First-principles data

rev-vdW-DF2 run on elementary step CH2CH* + * → CH2* + CH* on Al-terminated Al3Ti(110) finished: r‡(C–C), breaking bond = 2.15 Å, ν_imag of the transition state (magnitude, slab frozen) = 375 cm-1, transition-state net Bader charge of the adsorbate = -2.73 e, ΔZPE‡ (forward) = -0.10 eV
HSE06 + transition-state theory with a kT/h prefactor run on In dangling bond (backed by two As and two O) near the interface of Al2O3 on In-terminated InAs(001), 1.0 Å into the InAs from interface 1, the upper cation-terminated (001) face of InAs against Al2O3, total charge 0, reaction: In• + H2 → In-H + H (remark: one path at one site in one model; the released atom ends up bonded, not free; may include a change elsewhere in the stack; a carrier stays in the bands, so the reacting atoms have another charge; not checked against measurements) finished: common logarithm of the forward rate coefficient in s⁻¹, with zero-point correction, at 125 °C = -8.4, common logarithm of the forward rate coefficient in s⁻¹, with zero-point correction, at 400 °C = 0.5, log10 of the backward rate constant in s⁻¹, including ZPE correction, at 125 °C = 4.0, log10 of the backward rate constant in s⁻¹, including ZPE correction, at 400 °C = 7.9
GGA-PBEsol run on AlN (wurtzite), Sc content 25% of cation sites, fully relaxed Al36Sc12N48 supercell, one special quasi-random structure finished: lattice parameter a = 3.226 Å, c = 4.990 Å
r2SCAN with HSE06 band edges run on Al7BN8 (Cm, No. 8), substitutional hafnium on the boron site (Hf_B), ordered alloy, elemental reference states for all atomic chemical potentials (remark: not converged with the cell's size; not checked against measurements) finished: formation energy with the Fermi level at midgap = -2.69 eV, stable charge state q at midgap E_F = 1 e
HSE run on OsZrGe (P-62m, No. 189), cell and coordinates from the r²SCAN meta-GGA finished: a-axis ρ₀λ figure of merit in the constant-mean-free-path approximation = 38.4 ×10⁻¹⁶ Ω m², c-axis ρ₀λ figure of merit in the constant-mean-free-path approximation = 7.56 ×10⁻¹⁶ Ω m², ρ_0λ from the directionally averaged conductivity in the constant-mean-free-path approximation = 16.3 ×10⁻¹⁶ Ω m²
rev-vdW-DF2//r2SCAN+rVV10 run on bare monoclinic ZrO2(-111), etch step HF(g) → F (on 1 Zr) + H (on 1 O) (HF splitting its H-F bond, starting over Zr and O), 1.33 nm² cell (remark: not checked against measurements) finished: E_ads of the reactant prior to reaction (more negative = stronger binding) = -0.31 eV, reaction energy relative to the separated reactants = -1.87 eV
r2SCAN+rVV10 run on SiH2(NMe2)2 adsorbed on bare C54-TiSi2(001), undissociated, 0.64 molecules/nm² (remark: the thin slab distorts; the surface is metastable, as it has a lower form) finished: minimum Si–Si bond length, adsorbate to surface = 2.38 Å, shortest bond length between an N atom of the adsorbate and an Ti atom of the surface = 2.19 Å, largest change in Si-N bond length on adsorption = 0.261 Å, largest change in Si-H bond length on adsorption = 0.071 Å, largest change in C-N bond length on adsorption = 0.029 Å
B3LYP-D4/C-PCM run on second transition state in the aqueous cleavage of the Sn-O bond of Sn(OH)3-OSn(OH)3 (a cluster model of SnO2) by H2O2 (keeping its O-O bond), 3 further explicit waters, etchant at 1 mol/L, a path on which the metal first binds the new group; at this point: H transfer finished: Sn-O bond distance (bond to the leaving group) = 2.152 Å, imaginary frequency (absolute value) = 330 cm-1